tetragonal MoNi9Ga2 (P4/mmm), neutral Ga vacancy defect (Vac_{Ga}), 48-atom cell, μ_i = μ_i(pure element) by rev-vdW-DF2 (remark: doubtful: it includes the strain energy of another functional's geometry) → E_form 2.79 eV
trigonal Ta2VO6 (P-31m), neutral native vanadium interstitial, supercell of 27 atoms by DFT-PBEsol (remark: doubtful: the moment doesn't fit the electron count, so bands are partly filled on this k-mesh) → calculated electronic gap between occupied and empty levels 0.000 eV
hexagonal GdCd2 (11-20) (P6/mmm), slab thickness = 7.4 Å by DFT-PBEsol → calculated bandgap 0.00 eV
Ti2Rh (I4/mmm), In substituting for Rh, 20% In by HSEsol → density of states N(E) averaged over approximately E_F ± 0.4 eV 0.421 states/eV per atom
tetragonal LaAgOSe (P4/nmm), neutral interstitial He atom (He_{i}), supercell of 32 atoms by DD-r2SCANH → calculated largest E_g near the Fermi energy 2.677 eV, calculated electronic gap between occupied and empty levels 2.677 eV
tausonite (SrTiO3), substitutional W on the Ti site (W_{Ti}), sublattice concentration 1/8 by TM (remark: doubtful: the moment doesn't fit the electron count, so bands are partly filled on this k-mesh) → total magnetization of the cell 1.148 μB, largest local spin magnetic moment μ_spin 0.310 μB
monoclinic Ga3Al4As7 (Cm), neutral As vacancy defect (Vac_{As}) (site 6 of 7), supercell of 28 atoms by SCAN+rVV10 → calculated electronic gap between occupied and empty levels 0.000 eV
monoclinic In4GaAl2As7 (Cm), neutral As vacancy defect (Vac_{As}) (site 4 of 7), supercell of 42 atoms by HISS → largest local spin magnetic moment μ_spin 0.162 μB
hexagonal Pt3Sn (0001) (P63/mmc), slab thickness = 9.2 Å by r2SCAN+SOC (remark: doubtful: it includes the strain energy of another functional's geometry) → γ_surf 1.19 J m⁻²
La2Pd6Ga (C2/m) by DFT-PBEsol → heat of formation -0.79 eV atom⁻¹
BaMnGa2Ge (P2/m), As substituting for Ge, 1 in 6 by hybrid DFT (HSE06) → density of states N(E) averaged over approximately E_F ± 0.4 eV 0.291 states/eV per atom
CsPbAs (R3m), (010) surface, 6.5 Å film by DFT-PBEsol → γ_surf 0.31 J m⁻²